Simulation summary

[PBEsol+SOC] MnNiS4 [C2/m], sheet, 1 layer: magnetization M = 0.46 μB/atom
[r2SCAN+rVV10] Ir1 V3 [Fm3̄m], (1 1 0) face, 8.4 Å slab: surface energy σ = 3.30 J/m2
[HISS] Ti4NiZn [P4/mmm], (101) surface, 11.4 Å film: theoretical VBM–CBM gap = 0.00 eV
[DFT (r2SCAN)] Ge2 Mg4 Pd1 Pt1 [P6̄m2], (112̄0) face, 4.4 Å slab: avg. NN distance rNN = 2.603 Å, vertical distance between the film's topmost and bottommost nuclei = 2.527 Å, smallest interatomic separation = 2.422 Å
[DFT (r2SCAN)] Ca2 O4 Pd1 [Fd3̄m]: V/N = 14.3 A^3/atom
[r2SCAN+rVV10] Al1 Co1 Nb1 [Pnma], (1 0 0) face, 9.0 Å slab: surface energy σ = 2.80 J/m2
[hybrid DFT (HSE06)] NbMoAl6 [C2/m], (010) surface, 3.9 Å film: theoretical VBM–CBM gap = 0.00 eV
[MACE-MPA-0 (machine-learned potential)] B2 Co1 La1 [Cc]: elastic Debye temperature θD = 392.4 K
[hybrid DFT (HSE06)] sigma-nickel pyrophosphate (remark: not the ground state): smallest interatomic separation = 1.519 Å
[MS-B86bl] Bi1 Mo1 Ti4 [C2/m], (0 1 0) face, 6.8 Å slab: electron work function = 3.27 eV
[r2SCAN+rVV10] As1 Au1 Te1 [C2/m], (1 0 0) face, 11.5 Å slab (remark: doubtful: it includes the strain energy of another functional's geometry): surface energy σ = 0.55 J/m2
[SevenNet-l3i5 (machine-learned potential)] Pt2 Ti1 Zn2 [C2/m]: softest optical mode frequency at q = 0 (negative if unstable) = 94.45 cm⁻¹
[DFT (r2SCAN)] Ba1 Ca3 Pd8 [P3m1], lanthanum substituting for calcium (next to 4 Ca and 12 Pd), site fraction 1/9: substitutional energy = -0.43 eV
[MS0] Mo3 Re1 S4 Se4 [Imm2], tungsten substituting for molybdenum (next to 4 S and 2 Se), site fraction 1/6 (remark: doubtful: it includes the strain energy of another functional's geometry): substitutional energy = 0.32 eV
[DFT-LDA] Cu2 Mn2 N1 [P4/mmm] (remark: doubtful: it includes the strain energy of another functional's geometry): excess enthalpy over a mechanical mixture of Pm3̄m Cu₄N and Pm3̄m Mn₄N = 83.14 meV/atom
[DFT (PBEsol)] YCrO4 [I41/amd], (110) surface, 5.0 Å film: magnetization M = 0.17 μB/atom